{"formula": "Ta2Co2RuIrZn2", "sg": "P-4m2", "xc": "r2SCAN", "E_form [eV atom⁻¹]": -0.37}
{"formula": "TiOF", "sg": "Pmmn", "xc": "r²SCAN+U+rVV10", "average QTAIM charge of Ti [e]": 2.11, "average QTAIM charge of O [e]": -1.32, "average QTAIM charge of F [e]": -0.79}
{"formula": "Cs2MnSiS4", "sg": "Fddd", "xc": "r²SCAN+rVV10", "energy above hull (E_hull) [meV per atom]": 13, "cohesion energy [eV atom⁻¹]": 4.05, "mass density [g/cm³]": 3.30}
{"formula": "C40H28MnN2O6", "sg": "P-1", "xc": "r²SCAN+rVV10", "EFG Vzz (N) [×10²¹ V/m²]": -8.11, "EFG asymmetry parameter η at the N site": 0.26, "N NQCC (absolute value) [MHz]": 4.01, "highest-frequency N NQR line [MHz]": 3.27, "EFG Vzz (Mn) [×10²¹ V/m²]": -5.75, "EFG asymmetry parameter η at the Mn site": 0.27}
{"formula": "TaV2Ga", "sg": "P4/mmm", "xc": "r2SCAN", "intensity reflection coefficient at 450 nm [%]": 46, "intensity reflection coefficient at 550 nm [%]": 59, "intensity reflection coefficient at 633 nm [%]": 56, "intensity reflection coefficient at 650 nm [%]": 55}
{"formula": "V6GaSn", "sg": "Amm2", "xc": "r2SCAN", "Fermi-level DOS projected onto V 3d orbitals (per eV per V atom)": 0.88, "Fermi-level DOS projected onto Ga 4s orbitals (per eV per Ga atom)": 0.007, "Fermi-level DOS projected onto Ga 4p orbitals (per eV per Ga atom)": 0.12, "Fermi-level DOS projected onto Sn 5s orbitals (per eV per Sn atom)": 0.007, "Fermi-level DOS projected onto Sn 5p orbitals (per eV per Sn atom)": 0.089}
{"formula": "CuIrS2", "sg": "R-3m", "xc": "r²SCAN shifted to the HSE06 gap", "ordinary-ray index of refraction at a wavelength of 589 nm": 3.47, "refractive index at 589 nm for light polarized along c": 3.56}
{"formula": "Cr2ZrTaO8", "sg": "Cmmm", "xc": "r²SCAN+U", "EFG Vzz (Cr) [×10²¹ V/m²]": -3.44, "EFG asymmetry parameter η at the Cr site": 0.34, "Cr NQCC (absolute value) [MHz]": 12.5, "highest-frequency Cr NQR line [MHz]": 6.36, "EFG Vzz (Zr) [×10²¹ V/m²]": 7.60, "EFG asymmetry parameter η at the Zr site": 0.12}
{"formula": "NaCu2O2", "sg": "Pnma", "xc": "r²SCAN+U", "average QTAIM charge of Na [e]": 0.86, "average QTAIM charge of Cu [e]": 0.77, "average QTAIM charge of O [e]": -1.20}
{"formula": "RbPtNp2S4", "sg": "Cmcm", "xc": "r2SCAN", "Fermi-level DOS projected onto Pt 5d orbitals (per eV per Pt atom)": 0.65, "Fermi-level DOS projected onto Np 6d orbitals (per eV per Np atom)": 0.091, "Fermi-level DOS projected onto Np 5f orbitals (per eV per Np atom)": 0.54, "Fermi-level DOS projected onto S 3p orbitals (per eV per S atom)": 0.15}
{"formula": "C12H14BrCuN2", "sg": "P-1", "xc": "r²SCAN+rVV10", "energy above hull (E_hull) [meV per atom]": 162, "cohesion energy [eV atom⁻¹]": 4.76, "mass density [g/cm³]": 1.87}
{"formula": "NiPt15Zn4", "sg": "P4/mmm", "xc": "r2SCAN", "Fermi-level DOS projected onto Ni 3d orbitals (per eV per Ni atom)": 1.85, "Fermi-level DOS projected onto Pt 5d orbitals (per eV per Pt atom)": 0.87, "Fermi-level DOS projected onto Zn 3d orbitals (per eV per Zn atom)": 0.015}
{"formula": "CsRuH2F8", "sg": "C2/m", "xc": "r2SCAN", "Ru NQCC (absolute value) [MHz]": 40.6, "highest-frequency Ru NQR line [MHz]": 11.9, "EFG Vzz (H) [×10²¹ V/m²]": 3.55, "EFG asymmetry parameter η at the H site": 0.00, "H NQCC (absolute value) [MHz]": 0.246, "highest-frequency H NQR line [MHz]": 0.184}
{"formula": "Cs2TiO3", "sg": "Cmcm", "xc": "r²SCAN shifted to the HSE06 gap", "n∞": 1.75, "clamped-ion dielectric permittivity ε(∞)": 3.05, "refractive index at 589 nm": 1.78, "optical birefringence (λ → ∞)": 0.081, "birefringence at 589 nm": 0.087, "Abbe coefficient": 38}
{"formula": "Ba3Au3O", "sg": "C2/m", "xc": "r2SCAN", "cell volume per atom [A^3/atom]": 30.4}
{"formula": "C14H8I2", "sg": "C2/c", "xc": "r²SCAN+rVV10", "C 2p orbital occupancy per atom": 3.1, "H 1s orbital occupancy per atom": 0.7, "occupied H 1s band center relative to the valence band maximum [eV]": -5.99, "I 5p orbital occupancy per atom": 5.0, "occupied I 5p band center relative to the valence band maximum [eV]": -2.07}